First-principles data

With RPBE//rev-vdW-DF2, we obtain for CH₃CH₂CH₂CH₃* dissociation to CH₃CH₂CH₂CH₂* + H* at the (111) surface of rhodium a TS energy vs. gas-phase reactant of 1.22 eV.

With rev-vdW-DF2, we obtain for the dissociation of adsorbed MoO₂Cl₂ into adsorbed MoOCl₂ and O on Si-precovered Mo(110) (10.7 Si atoms per nm²) (1.12 nm² surface supercell) (remark: this method missed its lab check on clean surfaces' barriers; the barrier may be too high, as the path starts above the reactants' lowest state; the saddle has no imaginary mode on a rigid slab; the surface itself rearranges) a TS energy vs. gas-phase reactant of -1.38 eV and a coverage-induced shift of the transition-state energy from its clean-surface value, both relative to the gas phase of 3.33 eV.

Calculations on the reaction Ru(dmbd)(CO)3* → Ru(CO)3* + dmbd* on Ru(0001) precovered with 7.5 O per nm² (1.59 nm² cell, dmbd: 2,3-dimethylbutadiene) with optB88-vdW//rev-vdW-DF2 (remark: the same calculation in rev-vdW-DF2 missed its lab check on clean surfaces' barriers; a lower path may have been missed; only an estimate, as no saddle converged) yield a TS energy vs. gas-phase reactant of -0.81 eV.

Calculations on SiI₃N(C(CH₃)(NCH₃))(CH₃)_ad → SiI₂N(C(CH₃)(NCH₃))(CH₃)_ad + I_ad on NiSi₂(111) (Si termination) with RPBE//rev-vdW-DF2 yield a TS energy vs. gas-phase reactant of 1.08 eV.

Calculations on C₂H₆* → C₂H₅* + H* on N/Ti-terminated TiN(100) with RPBE//rev-vdW-DF2 yield a TS energy vs. gas-phase reactant of 1.89 eV.

Calculations on dissociation of adsorbed SiCl₂I₂ into SiCl₂I* and I* on Si-terminated t-MoSi₂(112) (tetragonal) with rev-vdW-DF2 (remark: this method missed its lab check) yield a TS energy vs. gas-phase reactant of -0.80 eV.

Calculations on the reaction Ir(MeCp)(chd)* → Ir(cyclo[CH2CHCHCHCHCH])(MeCp)* + H* on Ir(111) precovered with 7.4 O per nm² (1.61 nm² cell, chd: 1,3-cyclohexadiene) with RPBE//rev-vdW-DF2 (remark: any barrier to entering the layer is left out) yield a TS energy vs. gas-phase reactant of 0.68 eV.

Calculations on the reaction SiCl3OC(CH3)(CHC(CH3)(O))* → acac* + SiCl3* on Si-terminated IrSi(011) (axes b < a < c) (acac: acetylacetonate) with r²SCAN+rVV10//rev-vdW-DF2 (remark: the same calculation in rev-vdW-DF2 missed its lab check) yield a TS energy vs. gas-phase reactant of -0.76 eV.

With RPBE//rev-vdW-DF2, we obtain for the reaction SiBr3I* → SiBr3* + I* on Si-terminated TaSi2(10-12) a TS energy vs. gas-phase reactant of 0.63 eV.

With RPBE//rev-vdW-DF2, we obtain for HCHO* dissociation to CH₂* + O* at the (111) surface of platinum a TS energy vs. gas-phase reactant of 1.65 eV.

With rev-vdW-DF2, we obtain for the reaction Cu(acac)2* → Cu(acac)* + acac* on Al-terminated θ-CuAl2(001) precovered with 1.6 acac per nm² (1.83 nm² cell, acac: acetylacetonate) (remark: this method missed its lab check on clean surfaces' barriers; the barrier may be far too high, as the path may not begin at the reactant's lowest pose; the saddle has no imaginary mode on a rigid slab; the surface itself rearranges) a TS energy vs. gas-phase reactant of -3.32 eV.

With RPBE//rev-vdW-DF2, we obtain for the reaction C6H6* → cyclo[CCHCHCHCHCH]* + H* on Al-terminated Al3Ti(110) a TS energy vs. gas-phase reactant of 1.97 eV.

Calculations on Br loss from TiBr₄* to give TiBr₃* and Br* on Si-terminated C49-TiSi₂(021) (a axis shortest, b axis longest) with RPBE//rev-vdW-DF2 (remark: DFT didn't follow the whole path) yield a TS energy vs. gas-phase reactant of 0.56 eV.

With optB88-vdW//rev-vdW-DF2, we obtain for splitting of chemisorbed SiHI₃ into adsorbed SiHI₂ and an iodine adatom on Si-terminated NbSi₂(10-12) (remark: the same calculation in rev-vdW-DF2 missed its lab check; the barrier may be too low, as DFT didn't follow the whole path) a TS energy vs. gas-phase reactant of -1.51 eV.

With RPBE//rev-vdW-DF2, we obtain for the reaction Al(acac)(CH3)2* → Al(CH3)2* + acac* on Al/Sc-terminated Al3Sc(111) (acac: acetylacetonate) (remark: an earlier saddle may be higher) a TS energy vs. gas-phase reactant of 0.93 eV.

With optB88-vdW//rev-vdW-DF2, we obtain for the reaction SiI3N(C(CH3)(NCH3))(CH3)* → Me-amd* + SiI3* on Sc/Si-terminated ScSi(010) (axes c < a < b) (Me-amd: N,N'-dimethylacetamidinate) (remark: the same calculation in rev-vdW-DF2 missed its lab check; it probably has a faster way to split; only an estimate, as no saddle converged; a reactant or product has no intact minimum) a TS energy vs. gas-phase reactant of -1.99 eV.